## the gas-phase oxygen transfer Ir(acac)(cod) + N2O → IrO(acac)(cod) + N2, acac: acetylacetonate, cod: 1,5-cyclooctadiene
PBE0-D3(BJ)//ωB97X-D3(BJ) results
remark: the same calculation in ωB97M-V missed its lab check on activation energies; strong spin-orbit coupling is left out; a far lower saddle may exist
activation enthalpy at 298 K (from separated reactants, triplet path): 163.4 kJ/mol

## gas-phase reaction Ti(OH)Br3 + H2O → Ti(OH)2Br2 + HBr
ωB97M-V//ωB97X-D3(BJ) results
remark: this method missed its lab check on activation energies
activation enthalpy at 298 K (from separated reactants, singlet path): 32.4 kJ/mol

## gas-phase reaction CrO2Cl2 + HI → CrO2ClI + HCl
ωB97M-V//ωB97X-D3(BJ) results
remark: this method missed its lab check on activation energies
activation enthalpy at 298 K (from separated reactants, singlet path): 82.6 kJ/mol

## the gas-phase protolysis Pt(CH3)CpF2 + HF → PtCpF3 + CH4
PW6B95-D3(BJ)//ωB97X-D3(BJ) results
remark: the same calculation in ωB97M-V missed its lab check on activation energies
activation enthalpy at 298 K (from separated reactants, singlet path): 202.5 kJ/mol

## gas-phase protolysis Pt(acac)2 + CH3CH(CH3)OH → Pt(CH3CH(CH3)O)(acac) + Hacac, Hacac: acetylacetone (enol), acac: acetylacetonate
PW6B95-D3(BJ)//ωB97X-D3(BJ) results
remark: the same calculation in ωB97M-V missed its lab check on activation energies
activation enthalpy at 298 K (from separated reactants, singlet path): 102.4 kJ/mol

## metathesis reaction Ni(CH2CHCH2)2 + GeH4 → NiH(CH2CHCH2) + GeH3CH2CHCH2 in the gas phase
r²SCAN-D4//ωB97X-D3(BJ) results
remark: not checked against measurements; the saddle lies below the separated products
activation enthalpy at 298 K (from separated reactants, singlet path): 62.8 kJ/mol

## metathesis reaction SiCl3CH2CH3 + Zn(C2H5)2 → SiCl2(CH2CH3)2 + Zn(C2H5)Cl in the gas phase
PW6B95-D3(BJ)//ωB97X-D3(BJ) results
remark: not checked against measurements
activation enthalpy at 298 K (from separated reactants, singlet path): 79.9 kJ/mol

## the gas-phase insertion SiH2I2 + SiHCl → SiH2ClSiHI2
CCSD(T)//ωB97X-D3(BJ) results
remark: the same calculation in ωB97M-V missed its lab check on activation energies; its basis overbinds saddles with such heavy atoms, so the barrier is probably too low
activation enthalpy at 298 K (from separated reactants, singlet path): -1.8 kJ/mol

## gas-phase abstraction MoH2(EtCp)2 + OH → MoH2(cyclo[C(CH2CH2)CHCHCHCH])(EtCp) + H2O
r²SCAN-D4//ωB97X-D3(BJ) results
remark: the same calculation in ωB97M-V missed its lab check on activation energies
activation enthalpy at 298 K (from separated reactants, doublet path): -26.0 kJ/mol

## oxidative addition CuI(g) + CH4(g) → CuH(CH3)I(g)
ωB97M-V//ωB97X-D3(BJ) results
remark: this method missed its lab check on activation energies
activation enthalpy at 298 K (from separated reactants, triplet path): 366.5 kJ/mol

## protonolysis channel of the gas-phase Ti(CH3)Cl3 + (CH3)2NNH2 reaction leading to Ti(CH3N(CH3)NH)Cl3 + CH4
CCSD(T)//ωB97X-D3(BJ) results
remark: the same calculation in ωB97M-V missed its lab check on activation energies; its basis overbinds saddles with such heavy atoms, so the barrier is probably too low
activation enthalpy at 298 K (from separated reactants, singlet path): 28.1 kJ/mol

## gas-phase reaction Ti(OH)I3 + H2O → Ti(OH)2I2 + HI
CCSD(T)//ωB97X-D3(BJ) results
remark: the same calculation in ωB97M-V missed its lab check on activation energies; a structure keeps a stray imaginary mode; its basis overbinds saddles with such heavy atoms, so the barrier is probably too low
activation enthalpy at 298 K (from separated reactants, singlet path): 39.2 kJ/mol

## protonolysis channel of the gas-phase RhCl3 + CH3C(O)OH reaction leading to Rh(CH3C(O)O)Cl2 + HCl
CCSD(T)//ωB97X-D3(BJ) results
remark: the same calculation in ωB97M-V missed its lab check on activation energies; a ground state's spin is unsure; its basis overbinds saddles with such heavy atoms, so the barrier is probably too low
activation enthalpy at 298 K (from separated reactants, singlet path): -32.7 kJ/mol

## the gas-phase protolysis B(CH3)(OCH3)2 + CH3OH → B(OCH3)3 + CH4
CCSD(T)//ωB97X-D3(BJ) results
remark: the same calculation in ωB97M-V missed its lab check on activation energies
activation enthalpy at 298 K (from separated reactants, singlet path): 141.7 kJ/mol

## gas-phase ligand exchange Ni(acac)2 + SiH(CH3)3 → NiH(acac) + Si(CH3)3(OC(CH3)(CHC(CH3)(O))), acac: acetylacetonate
r²SCAN-D4//ωB97X-D3(BJ) results
remark: not checked against measurements; the saddle lies below the separated products; a ground state's spin is unsure
activation enthalpy at 298 K (from separated reactants, triplet path): 69.6 kJ/mol

## metathesis reaction HfI4 + SiH2Cl2 → HfHI3 + SiHCl2I in the gas phase
CCSD(T)//ωB97X-D3(BJ) results
remark: not checked against measurements; the saddle lies below the separated products; its basis overbinds saddles with such heavy atoms, so the barrier is probably too low
activation enthalpy at 298 K (from separated reactants, singlet path): 99.2 kJ/mol

## gas-phase reaction NbHCl4 + H2 → NbH2Cl3 + HCl
PW6B95-D3(BJ)//ωB97X-D3(BJ) results
remark: the same calculation in ωB97M-V missed its lab check on activation energies
activation enthalpy at 298 K (from separated reactants, singlet path): 127.7 kJ/mol

## gas-phase silylation W((CH3)3CN)2(N(CH3)2)2 + SiH4 → W((CH3)3CN)2(N(CH3)2)(SiH3) + HN(CH3)2
PBE0-D3(BJ)//ωB97X-D3(BJ) results
remark: not checked against measurements
activation enthalpy at 298 K (from separated reactants, singlet path): 116.3 kJ/mol

## gas-phase reaction In(CH3)3 + H2O2 → In(CH3)2(OOH) + CH4
r²SCAN-D4//ωB97X-D3(BJ) results
remark: the same calculation in ωB97M-V missed its lab check on activation energies
activation enthalpy at 298 K (from separated reactants, singlet path): 4.7 kJ/mol

## the gas-phase protolysis Nb(N(CH3)2)5 + CH3OH → Nb(N(CH3)2)4(CH3O) + HN(CH3)2
PW6B95-D3(BJ)//ωB97X-D3(BJ) results
remark: the same calculation in ωB97M-V missed its lab check on activation energies
activation enthalpy at 298 K (from separated reactants, singlet path): -11.1 kJ/mol

## gas-phase protolysis SiH3N(CH3)2 + CH3C(O)OH → SiH2(N(CH3)2)(OC(CH3)(O)) + H2
ωB97M-V//ωB97X-D3(BJ) results
remark: this method missed its lab check on activation energies
activation enthalpy at 298 K (from separated reactants, singlet path): 73.5 kJ/mol

## the gas-phase protolysis Si(NH2)3(OCH3) + NH3 → Si(NH2)4 + CH3OH
PBE0-D3(BJ)//ωB97X-D3(BJ) results
remark: the same calculation in ωB97M-V missed its lab check on activation energies
activation enthalpy at 298 K (from separated reactants, singlet path): 100.3 kJ/mol

## the gas-phase protolysis BBr2OCH3 + CH3OH → BBr(OCH3)2 + HBr
r²SCAN-D4//ωB97X-D3(BJ) results
remark: the same calculation in ωB97M-V missed its lab check on activation energies
activation enthalpy at 298 K (from separated reactants, singlet path): -8.0 kJ/mol

## the gas-phase oxidative addition Rh(acac)(cod) + CH4 → RhH(acac)(CH3)(cod), acac: acetylacetonate, cod: 1,5-cyclooctadiene
PW6B95-D3(BJ)//ωB97X-D3(BJ) results
remark: the same calculation in ωB97M-V missed its lab check on activation energies
activation enthalpy at 298 K (from separated reactants, singlet path): 167.7 kJ/mol